DFT results

rhombohedral Bi₅Al₃Cl₁₂ (R3̄c, #167)
functional: r2SCAN + SOC
valence-band spin splitting Δ_v: 0.00 meV
valence-band linear Rashba/Dresselhaus spin-splitting coefficient: 0.00 eV Å
SOC-induced conduction-band spin splitting: 0.00 meV
coefficient α of the linear-in-k spin splitting in the conduction band: 0.00 eV Å

tetragonal La₃Mo₂N₆ (I4/mmm, #139)
functional: r2SCAN meta-GGA
avg. Bader vol. (La): 18.8 Å3
avg. Bader vol. (Mo): 11.9 Å3
avg. Bader vol. (N): 13.3 Å3